According to DFT (r2SCAN), tin substituting for titanium (SnTi) in TiZrCN (No. 160) (25% Sn doping) has an electronic DOS in a window of about ±0.4 eV centered on the Fermi energy of 0.306 states/eV per atom.

According to MACE-MPA-0 (machine-learned potential), a neutral silicon antisite on the carbon site (SiC) in MoSiC2 (No. 115) (32-atom host supercell, chemical potentials taken from the elemental phases) has a defect formation enthalpy ΔHf of 1.75 eV.

According to DFT (PBEsol), HfWN2 (P-6) has an electronic DOS in a window of about ±0.4 eV centered on the Fermi energy of 0.161 states/eV per atom.

At the DFT (r2SCAN) level, a (010)-oriented SiO2 surface (No. 33) (10.7 Å thick) shows a specific surface energy of 2.16 J/m^2. As measured, SiO2 (amorphous) has a mean surface energy of 0.259 J/m² (296 K, heat of solution).

According to hybrid DFT (HSE06), a (10-10)-oriented wurtzite InAs surface (No. 186) (7.5 Å thick) has an E_vac − E_CBM of 3.92 eV. As measured, InAs (cubic, F-43m) has an electron affinity of 4.9 eV.

According to DFT-LDA, the (100) surface of SiSn (Pmma) (4.1 Å film, hydrogen-capped) has an E_vac − E_CBM of 3.32 eV.

According to rev-vdW-DF2, an atomically thin sheet of BAs (No. 194) (1-layer slab) has an effective mass of electrons of 0.16 m0.

At the PET-OMat-S (machine-learned potential) level, PtNiCu2 (No. 8) (remark: without LO-TO splitting) shows a highest optical phonon frequency at Γ of 252 cm-1.